First-principles data

According to GGA-PBEsol, chalcopyrite ZnSiAs2 (space group I-42d) (+3.6% uniaxial strain along [001], other dimensions held) has a computed smallest direct gap of 0.860 eV. Experiment gives unstrained ZnSiAs2 (chalcopyrite, I-42d) a smallest direct gap of 2.12 eV (300 K, A transition, pseudodirect material).

According to HSE, Pb4STe3 (space group P4/mmm) (+2% uniaxial strain along [001], other dimensions held) has a computed band gap of 0.6 eV.

At the r2SCAN+rVV10 level, InScSe3 (space group R3m) (on the lattice of YInSe3) shows a computed smallest direct gap of 1.077 eV.

According to DD-RSH-CAM, alpha-F2Kr (space group I4/mmm) has a computed smallest direct gap of 8.420 eV.

According to r2SCAN+rVV10, CrMo2N4Nb (space group P-3m1) has a computed band gap of 0.0 eV.

According to MACE-MPA-0 (machine-learned potential), TaMo2 (space group Fd-3m) has a shear modulus (Hill average) of 61.59 GPa, a Young's modulus (Hill average) of 169.3 GPa, an elastic constant C11 of 280.8 GPa, an elastic constant C12 of 197.2 GPa, an elastic constant C44 of 79.85 GPa and a Poisson's ratio (Hill average) of 0.375.

At the DFT-LDA level, CaCu4Mg2Sr (space group P4/mmm) shows a density of states within about 0.4 eV of the Fermi level of 0.427 states/eV per atom.

At the GGA-PBEsol level, Zn7S5SeTe (space group R3m) shows a density of states within about 0.4 eV of the Fermi level of 0.147 states/eV per atom.

At the PBEsol+DMFT level, AlCo2NiPt2 (space group C2/m) shows a largest lasting moment of a d shell in the paramagnet of 0.991 μB, a largest instantaneous moment of a d shell of 1.653 μB and a mass enhancement of the quasiparticles of 2.318.

At the GGA-PBEsol level, Ba3F8O6SrW2 (space group P1) shows a computed band gap of 3.7 eV.

According to r2SCAN+D3(BJ), S4SnTe (space group P-1) (+1% biaxial strain in the (100) plane, other dimensions held) has a hole mass (harmonic mean over directions) of 0.939 m_e, an energy relative to the unstrained cell of 0.706 meV/atom and a mean in-plane stress, positive in tension of 0.475 GPa.

At the r²SCAN level, Cu2ZnO4 (space group Fd-3m) shows a volume of 10 Å³/atom.